DFT results

LDA predicts that a Zr atom occupying a Ga lattice site (Zr_Ga) (2-fold site) in Fe1 Ga3 in No. 136 (1 out of 24) (remark: doubtful) has a total spin magnetic moment of the cell of 0.143 Bohr magnetons and a maximum spin magnetic moment on a single atom of 0.028 Bohr magnetons. SCAN+rVV10 predicts that an Y atom occupying a Mg lattice site (Y_Mg) in B8 MgTe (1 out of 18) (remark: doubtful) has a total spin magnetic moment of the cell of 0.500 Bohr magnetons and a maximum spin magnetic moment on a single atom of 0.176 Bohr magnetons. mBEEF gives a Pb atom occupying a Bi lattice site (Pb_Bi) (site 2 of 3) in Ba1 Bi4 Mg2 Sr1 in No. 107 (1 out of 20) (remark: doubtful: the moment doesn't fit the electron count, so bands are partly filled on this k-mesh) a total spin magnetic moment of the cell of 0.504 Bohr magnetons and a maximum spin magnetic moment on a single atom of 0.026 Bohr magnetons. PBEsol predicts that an As atom occupying a Ge lattice site (As_Ge) in Ge1 O1 Sr3 in No. 74 (1 out of 8) (remark: doubtful) has a total spin magnetic moment of the cell of 0.470 Bohr magnetons and a maximum spin magnetic moment on a single atom of 0.012 Bohr magnetons. mBEEF predicts that a Na atom occupying a Mg lattice site (Na_Mg) in Mg1 O3 V1 in No. 63 (1 out of 6) has a total spin magnetic moment of the cell of 5 Bohr magnetons and a maximum spin magnetic moment on a single atom of 1.010 Bohr magnetons. PBEsol gives a Pt atom occupying a Zn lattice site (Pt_Zn) in Se1 Zn1 (1 out of 16) a total spin magnetic moment of the cell of 1.998 Bohr magnetons and a maximum spin magnetic moment on a single atom of 0.719 Bohr magnetons. HSE06 gives a Se atom occupying a F lattice site (Se_F) in Cu1 F1 S1 Sr1 in No. 129 (1 out of 8) (remark: doubtful) a total spin magnetic moment of the cell of 0.997 Bohr magnetons and a maximum spin magnetic moment on a single atom of 0.101 Bohr magnetons. r2SCAN+D3(BJ) gives a Ru atom occupying a Si lattice site (Ru_Si) in Hf1 O4 Si1 in No. 141 (1 out of 8) a total spin magnetic moment of the cell of 2 Bohr magnetons and a maximum spin magnetic moment on a single atom of 1.055 Bohr magnetons. mBEEF predicts that an Au atom occupying a vanadium lattice site (Au_V) in tetragonal LaVO4 (1 out of 6) has a total spin magnetic moment of the cell of 2 Bohr magnetons and a maximum spin magnetic moment on a single atom of 0.437 Bohr magnetons. PBEsol predicts that a neutral vacant Mg site (Va_Mg) in Ge1 Mg2 O4 in No. 55 (28-atom host supercell) has a total spin magnetic moment of the cell of 1.999 Bohr magnetons. DD-r2SCANH predicts that a neutral vacant vanadium site (Va_V) in Mg3 O4 V1 in No. 221 (32-atom host supercell) has a total spin magnetic moment of the cell of 1.002 Bohr magnetons. PBEsol gives rubidium-site potassium in Rb$_2$LiCrBr$_6$ in P-3m1 (substitution level 1/6) a total spin magnetic moment of the cell of 9 Bohr magnetons and a maximum spin magnetic moment on a single atom of 2.856 Bohr magnetons. r2SCAN+rVV10 gives Au substituting for Hg (site 1 of 2) in MgCd3Hg2S6 in Cm (1 in 6) a total spin magnetic moment of the cell of 1 Bohr magnetons and a maximum spin magnetic moment on a single atom of 0.228 Bohr magnetons. LDA gives a neutral vacant Cu site (Va_Cu) in Cl3 Cu1 Fr1 in No. 15 (30-atom host supercell) a total spin magnetic moment of the cell of 2.998 Bohr magnetons and a maximum spin magnetic moment on a single atom of 0.430 Bohr magnetons. PBEsol+D3(BJ) gives neutral interstitial N (N_i) in Ba1 La1 N1 O1 in No. 29 (32-atom host supercell) a total spin magnetic moment of the cell of 1 Bohr magnetons and a maximum spin magnetic moment on a single atom of 0.358 Bohr magnetons. r2SCAN predicts that a Ta atom occupying an Y lattice site (Ta_Y) (12-fold site) in I3 Ru1 Y3 in No. 11 (1 out of 12) (remark: doubtful: the moment doesn't fit the electron count, so bands are partly filled on this k-mesh) has a total spin magnetic moment of the cell of 1.112 Bohr magnetons and a maximum spin magnetic moment on a single atom of 0.773 Bohr magnetons. SOGGA gives a Zn atom occupying an In lattice site (Zn_In) in Br5 In1 Sn2 in No. 69 (1 out of 4) (remark: doubtful) a total spin magnetic moment of the cell of 1.002 Bohr magnetons. LDA gives an In atom occupying a Hf lattice site (In_Hf) in a sheet of Br1 H1 Hf1 S1 (1 out of 9) (remark: doubtful) a total spin magnetic moment of the cell of 0.478 Bohr magnetons and a maximum spin magnetic moment on a single atom of 0.029 Bohr magnetons. TASK predicts that a neutral vacant Sn site (Va_Sn) in Si11 Sn1 in No. 21 (48-atom host supercell) (remark: doubtful) has a total spin magnetic moment of the cell of 0.248 Bohr magnetons and a maximum spin magnetic moment on a single atom of 0.040 Bohr magnetons. r2SCAN+rVV10 predicts that a Cr atom occupying an Al lattice site (Cr_Al) (6-fold site) in theta-Al2O3 (1 out of 12) has a total spin magnetic moment of the cell of 3 Bohr magnetons. rVV10 predicts that a P atom occupying a Se lattice site (P_Se) (site 1 of 7) in Hf4 S3 Se7 Sn1 in No. 156 (x_P = 14.3%) (remark: doubtful) has a total spin magnetic moment of the cell of 0.098 Bohr magnetons and a maximum spin magnetic moment on a single atom of 0.036 Bohr magnetons. optB88-vdW predicts that a Se atom occupying a Li lattice site (Se_Li) in LiNbO3-type LiTaO3 (1 out of 8) has a total spin magnetic moment of the cell of 0.997 Bohr magnetons and a maximum spin magnetic moment on a single atom of 0.416 Bohr magnetons. HISS gives a neutral vacant vanadium site (Va_V) in S4 Sn1 V1 in No. 14 (24-atom host supercell) a total spin magnetic moment of the cell of 2.874 Bohr magnetons and a maximum spin magnetic moment on a single atom of 2.155 Bohr magnetons. PBEsol predicts that a Pt atom occupying a Mg lattice site (Pt_Mg) (site 2 of 2) in Mg2 O4 Si1 in No. 164 (1 out of 12) has a total spin magnetic moment of the cell of 2 Bohr magnetons and a maximum spin magnetic moment on a single atom of 1.213 Bohr magnetons. HSE06 predicts that an Ir atom occupying a Ru lattice site (Ir_Ru) in tetragonal SrRuO3 in No. 140 (1 out of 8) has a total spin magnetic moment of the cell of 15 Bohr magnetons and a maximum spin magnetic moment on a single atom of 1.617 Bohr magnetons. HSE06 gives a Sn atom occupying a Sb lattice site (Sn_Sb) (site 1 of 5) in Ga4 In2 P1 Sb5 in No. 156 (1 out of 20) (remark: doubtful) a total spin magnetic moment of the cell of 0.499 Bohr magnetons and a maximum spin magnetic moment on a single atom of 0.061 Bohr magnetons. LDA gives neutral interstitial Co (Co_i) in 4H-SiC (72-atom host supercell) a total spin magnetic moment of the cell of 1 Bohr magnetons and a maximum spin magnetic moment on a single atom of 0.561 Bohr magnetons. PBEsol gives an Ir atom occupying a Ca lattice site (Ir_Ca) in K2NiF4-type Ca2SiO4 (1 out of 10) a total spin magnetic moment of the cell of 1 Bohr magnetons and a maximum spin magnetic moment on a single atom of 0.572 Bohr magnetons. MS1 predicts that a F atom occupying an O lattice site (F_O) (1-fold site) in Ca1 O8 S2 Sr1 in No. 164 (1 out of 24) has a total spin magnetic moment of the cell of 1 Bohr magnetons and a maximum spin magnetic moment on a single atom of 0.286 Bohr magnetons. LDA predicts that Ir substituting for V in CaV2O5 in Pmmn (1 in 8) has a total spin magnetic moment of the cell of 0.042 Bohr magnetons and a maximum spin magnetic moment on a single atom of 0.896 Bohr magnetons. HSE06 predicts that neutral interstitial H (H_i) in Al1 As2 Ga3 Sb2 in No. 1 (32-atom host supercell) (remark: doubtful) has a total spin magnetic moment of the cell of 0.000 Bohr magnetons and a maximum spin magnetic moment on a single atom of 0.000 Bohr magnetons. r2SCAN+rVV10 gives a Fe atom occupying a Ru lattice site (Fe_Ru) (site 3 of 3) in Al6 Ni1 Ru5 in No. 123 (1 out of 20) (remark: doubtful) a total spin magnetic moment of the cell of 2.893 Bohr magnetons.